DFT results

When Ti3Co2Pd2As4 (space group #6) is calculated with MS1, the D(E) averaged from about 0.4 eV below to about 0.4 eV above EF is 0.604 states/eV per atom.
When the neutral Cu vacancy (V_Cu) (site 3 of 5) in NiCu15 (space group #187) (supercell of 48 atoms) is calculated with DFT (r2SCAN), the D(E) averaged from about 0.4 eV below to about 0.4 eV above EF is 0.359 states/eV per atom.
When Y2Pt6Si (space group #166) is calculated with AM05, the D(E) averaged from about 0.4 eV below to about 0.4 eV above EF is 0.344 states/eV per atom.
When Li substituting for Ni (site 3 of 4) in Ti2Co3Ni4Al5 (space group P4mm) (12.5% Li) is calculated with DFT-PBEsol, the D(E) averaged from about 0.4 eV below to about 0.4 eV above EF is 0.683 states/eV per atom.
When Te on the vanadium site (Te_V) in 1T-vanadium(IV) sulfide (1 of 9 replaced) is calculated with rVV10, the D(E) averaged from about 0.4 eV below to about 0.4 eV above EF is 0.554 states/eV per atom, the spin polarization near EF is 16.16 %, the M_tot per cell is 1.964 μ_B and the largest local spin magnetic moment μ_spin is 0.671 μ_B.
When ordered AlP0.5As0.5 (space group #12) is calculated with DFT (r2SCAN), the D(E) averaged from about 0.4 eV below to about 0.4 eV above EF is 0.168 states/eV per atom.
We ran MS1 on Sc2Pt4SiGe (space group #38) and found that its D(E) averaged from about 0.4 eV below to about 0.4 eV above EF is 0.283 states/eV per atom and its ΔE_mix vs. Cmcm ScPt2Si and Cmcm ScPt2Ge is 1.828 meV per atom.
We ran DFT (LDA) on HfTiCu2Ge4 (space group P4mm) and found that its D(E) averaged from about 0.4 eV below to about 0.4 eV above EF is 0.413 states/eV per atom.
When BaMg2PtAg (space group #42) is calculated with DFT (r2SCAN), the D(E) averaged from about 0.4 eV below to about 0.4 eV above EF is 0.429 states/eV per atom.
We ran SG4 on ScIrAu2 (space group #123) and found that its D(E) averaged from about 0.4 eV below to about 0.4 eV above EF is 0.198 states/eV per atom.
When a neutral Pt antisite on the La site (Pt_La) in LaPtInGa2 (space group #129) (supercell of 30 atoms) is calculated with DFT (r2SCAN), the D(E) averaged from about 0.4 eV below to about 0.4 eV above EF is 0.424 states/eV per atom.
When Sr2RuPt3Ge4 (space group P-4m2) is calculated with DFT (r2SCAN), the D(E) averaged from about 0.4 eV below to about 0.4 eV above EF is 0.398 states/eV per atom.
When SrLaPt2P2 (space group #164) is calculated with hybrid DFT (HSE06), the D(E) averaged from about 0.4 eV below to about 0.4 eV above EF is 0.207 states/eV per atom.
We ran r²SCAN+SOC on Ti substituting for Zr in Mg3ZrCu4 (space group R-3m) (1 in 4) and found that its D(E) averaged from about 0.4 eV below to about 0.4 eV above EF is 0.428 states/eV per atom.
We ran optB86b-vdW on Sn substituting for Nb in TiTa4NbC6 (space group Pmm2) (1 in 4) and found that its D(E) averaged from about 0.4 eV below to about 0.4 eV above EF is 0.319 states/eV per atom.
We ran DFT (r2SCAN) on a neutral Al antisite on the Nb site (Al_Nb) (site 2 of 5) in Nb12Al3Sn (space group #47) (supercell of 32 atoms) and found that its D(E) averaged from about 0.4 eV below to about 0.4 eV above EF is 0.975 states/eV per atom.
We ran hybrid DFT (HSE06) on CoPt4Ni4 (space group I4/mmm) and found that its D(E) averaged from about 0.4 eV below to about 0.4 eV above EF is 0.420 states/eV per atom, its spin polarization near EF is -28.19 % and its largest local spin magnetic moment μ_spin is 2.353 μ_B.
When Te (space group Pm-3m) is calculated with PBEsol+D3(BJ), the D(E) averaged from about 0.4 eV below to about 0.4 eV above EF is 0.596 states/eV per atom.
When ordered Mg0.75Zn0.25Cu2 (space group #8) is calculated with r²SCAN-L, the D(E) averaged from about 0.4 eV below to about 0.4 eV above EF is 0.371 states/eV per atom.
When Mn on the Rh site (Mn_Rh) in Fe5RhPt2 (space group #139) (1 of 4 replaced) is calculated with DFT (r2SCAN), the D(E) averaged from about 0.4 eV below to about 0.4 eV above EF is 0.781 states/eV per atom, the spin polarization near EF is -56.38 %, the M_tot per cell is 68.09 μ_B and the largest local spin magnetic moment μ_spin is 3.684 μ_B.
When a neutral Bi antisite on the Sn site (Bi_Sn) in Ba3Sn2BiO9 (space group #164) (supercell of 30 atoms) is calculated with HLE17, the D(E) averaged from about 0.4 eV below to about 0.4 eV above EF is 0.088 states/eV per atom.
When Ru2Ni (space group Cmcm) is calculated with HSEsol, the D(E) averaged from about 0.4 eV below to about 0.4 eV above EF is 0.815 states/eV per atom.
When Pd on the Cu site (Pd_Cu) (site 2 of 2) in La2Cu3Ga (space group #69) (8.33% Pd-doped) is calculated with vdW-DF2, the D(E) averaged from about 0.4 eV below to about 0.4 eV above EF is 0.820 states/eV per atom.
When Zn on the Mg site (Zn_Mg) (4-fold site) in Mg2ScCu (space group #99) (25% Zn-doped) is calculated with DFT (r2SCAN), the D(E) averaged from about 0.4 eV below to about 0.4 eV above EF is 0.531 states/eV per atom.
We ran DFT (r2SCAN) on Ni substituting for Si (4-fold site) in Sr2MgAu4Si3 (space group P-4m2) (1 in 12) and found that its D(E) averaged from about 0.4 eV below to about 0.4 eV above EF is 0.420 states/eV per atom.
We ran DFT (r2SCAN) on Rh2NiZn3 (space group P-3m1) and found that its D(E) averaged from about 0.4 eV below to about 0.4 eV above EF is 0.462 states/eV per atom.
When 4H(a)-tantalum(IV) selenide is calculated with HSE06+D3(BJ), the D(E) averaged from about 0.4 eV below to about 0.4 eV above EF is 0.545 states/eV per atom.
When CaAg2Ga (space group #62) is calculated with hybrid DFT (HSE06), the D(E) averaged from about 0.4 eV below to about 0.4 eV above EF is 0.273 states/eV per atom.
We ran DFT (r2SCAN) on neutral interstitial H (H_i) in Sr2InAs2 (space group #9) (supercell of 30 atoms) and found that its D(E) averaged from about 0.4 eV below to about 0.4 eV above EF is 0.163 states/eV per atom.
When FePt3 (Pm-3m) is measured, the ordered moment is 3.3 μB (Cu3Au type, for Fe, 0 K, saturation moment). We ran hybrid DFT (HSE06) on isoferroplatinum (FePt3) (remark: not the ground state) and found that its D(E) averaged from about 0.4 eV below to about 0.4 eV above EF is 0.363 states/eV per atom, its spin polarization near EF is -24.42 % and its largest local spin magnetic moment μ_spin is 3.851 μ_B.
When the neutral Co vacancy (V_Co) in Co2PdAl3 (space group #123) (supercell of 24 atoms) is calculated with hybrid DFT (HSE06), the D(E) averaged from about 0.4 eV below to about 0.4 eV above EF is 0.252 states/eV per atom.
We ran LAK on a neutral Pd-on-Al antisite in SrPd2Al (space group P63/mmc) (32-atom cell) and found that its D(E) averaged from about 0.4 eV below to about 0.4 eV above EF is 0.413 states/eV per atom.